DFT results

Compound & Symmetry & Method & Result \\
\hline
cubic MgCr$_4$Se$_8$ & F$\bar{4}$3m, cubic & r²SCAN & mean Bader basin volume (Mg) 6.6 Å³; mean Bader basin volume (Cr) 10.7 Å³; mean Bader basin volume (Se) 29.6 Å³ \\
orthorhombic vanadium(III) oxide & Iba2, orthorhombic & r2SCAN+U & mean Bader basin volume (V) 8.2 Å³; mean Bader basin volume (O) 11.9 Å³ \\
tetragonal CuScTe$_2$ & P$\bar{4}$2$_1$m, tetragonal & r2SCAN+rVV10 & mean Bader basin volume (Cu) 16.5 Å³; mean Bader basin volume (Sc) 11.6 Å³; mean Bader basin volume (Te) 35.4 Å³ \\
tetragonal LaZr$_2$Rh$_2$ & I4/mmm, tetragonal & r²SCAN & mean Bader basin volume (La) 24.3 Å³; mean Bader basin volume (Zr) 16.3 Å³; mean Bader basin volume (Rh) 28.3 Å³ \\